Formula & Symmetry & Case & Method & Remark & Result & measured \\
\hline
Cu3Se2 & R32 & - & vdW-DF3-opt2 & - & D(E) averaged from about 0.4 eV below to about 0.4 eV above E_F 0.657 states/eV per atom & - \\
zinc-blende Si₀.₅Ge₀.₅ & - & - & r2SCANh & - & calculated E_g 1.20 eV & Si0.5Ge0.5 (alloy, amorphous): optical gap 1.43 eV (film, hydrogenated a-Si,Ge:H, about 50 at.% Ge, magnetron sputtered, Tauc plot) \\
Ta₅NbC₃ & Cm, No. 8 & - & LDA & - & calculated E_g 0.00 eV & - \\
CdZn2S3 & I-4m2 & +1.5% biaxial strain in the (001) plane & r²SCAN & - & energy difference ΔE with respect to the unstrained lattice 2.052 meV/atom; mean in-plane stress σ_∥ (positive = tensile) 1.087 GPa & - \\
VTiMo₂Te₈ & Pmm2, No. 25 & - & PBEsol+SOC & - & magnetization M 0.05 μ_B/atom & - \\
SnGe5Si2 & Cmm2 & - & HSE06 & - & cell volume per atom 23.5 A^3/atom & - \\
ordered GeS₀.₁₂₅Se₀.₇₅Te₀.₁₂₅ & Cmmm, No. 65 & - & PET-OMAD-S (machine-learned potential) & - & E_f -0.22 eV/atom & - \\
HfAuAl & F4̄3m, No. 216 & - & r²SCAN & - & directionally averaged hole effective mass (harmonic mean) 0.940 mₑ & - \\
Sr₈RuIr₃ & Pm3̄m, No. 221 & - & r²SCAN & - & cell volume per atom 31.4 A^3/atom & - \\
Ta₂NbAu & P4/mmm, No. 123 & - & HSE06 & - & D(E) averaged from about 0.4 eV below to about 0.4 eV above E_F 0.696 states/eV per atom & - \\
SrAl2S4 & I422 & - & PBEsol & - & electron effective mass m* 0.46 mₑ & - \\
L12 TiNi₃ & - & - & LDA & without LO-TO splitting & highest optical phonon frequency at Γ 299 1/cm & - \\